Ge2Si (P3m1), neutral Si_Ge (site 8 of 8), periodic cell with 36 atoms / PBE / average outward displacement of the defect's nearest neighbors -0.044 Å / maximum host-atom displacement Δr_max 0.046 Å
Mg2CdZn3O6 (P3m1), F substituting for O (site 5 of 6), 1 in 18 / PBE (remark: doubtful) / total spin magnetic moment of the cell 0.124 μB / maximum atom-resolved spin moment 0.009 μB
HfZrC2 (R-3m), Cl_C, on 1 of 14 sublattice sites / PET-MAD-S 1.6 (machine-learned potential) / substitutional energy -0.69 eV
InGaSSe (R3m), two-dimensional structure, 3-layer / PBE0@PBE (remark: doubtful) / electron affinity χ 4.72 eV
GaAl4P3As2 (Imm2) / PBE / mean atomic volume 21.9 Å³ per atom
TiZrTe4 (P2/m) / RPBE (remark: doubtful: the k-mesh, or the interpolation on it, may be too coarse) / DOS within ~0.2 eV of E_F 0.360 states/eV per atom
Hf2CN (110) surface (P4/mmm), 9.1 Å thick film / PBEsol / surface energy γ 1.77 J m-2
γ-TiAl (P4/mmm), (110) surface, 6.0 Å film / LDA / surface energy γ 1.99 J m-2
NbCoTe2 (P21/c), two-dimensional structure, 1L nanosheet / MACE-MPA-0 (machine-learned potential) (remark: doubtful: it includes the strain energy of another functional's geometry) / enthalpy of formation -0.38 eV/atom
Sr2SnBiP2 (P4mm) / PBE (remark: without LO-TO splitting) / maximum zone-center phonon frequency (no LO-TO splitting) 326 cm-1
NiAgCu2 (P4mm) / MACE-MPA-0 (machine-learned potential) / elastic constant C44 71.16 GPa / isotropic Poisson ratio (VRH) 0.338 / polycrystalline longitudinal elastic wave velocity v_l 4.493 km s⁻¹ / speed of sound (shear waves, polycrystal) 2.224 km s⁻¹ / elastic Debye temperature θ_D 314.0 K
Ga3AlSb2As2 (Pmm2), Ge_As (next to 1 Al and 3 Ga), x_Ge = 12.5% / r²SCAN / a 4.186 Å / b 8.311 Å / unit-cell parameter c 11.89 Å / average nearest-neighbor distance at the 4-coordinate dopant site 2.451 Å / change in cell volume per atom 0.088 %
TiNiCu (110) surface (I4mm), 8.7 Å thick film / LDA / DOS within ~0.2 eV of E_F 0.585 states/eV per atom
GaAlO3 (R-3) / PBE / mean atomic volume 9.4 Å³ per atom
aluminium arsenide (110) surface, 6.1 Å thick film / HSE06@PBE / electron affinity χ 4.78 eV; vs experiment: AlAs (F-43m): electron affinity = 3.5 eV (300 K)
RbZn4As3 (P4/mmm), neutral V_As (8-fold site), 32-site supercell, all Δμ = 0 relative to the elemental phases / MACE-MPA-0 (machine-learned potential) / E_form 1.32 eV